Calculated properties

## stannite-type copper cadmium tin selenide
PBEsol results
bulk modulus B: 62 GPa

## Ba2RuZnN (space group P4/mmm)
r2SCAN results
bulk modulus B: 60 GPa

## CdMg3S3Se (space group R3m)
PBEsol results
bulk modulus B: 56 GPa

## ordered Ga0.2Al0.8Sb (space group I-4)
PBEsol results
bulk modulus B: 53 GPa

## Cu2HgSiSe4 (space group I-42m)
PET-OMAD-S (machine-learned potential) results
bulk modulus B: 67 GPa

## In3AlSbAs3 (space group Amm2)
PBEsol results
bulk modulus B: 55 GPa

## rocksalt barium monoxide (space group Fm-3m)
PBEsol results
bulk modulus B: 78 GPa
experiment: bulk modulus 68.5 GPa

## Ba2AgCuP2 (space group P-6m2)
PET-OMat-S (machine-learned potential) results
bulk modulus B: 53 GPa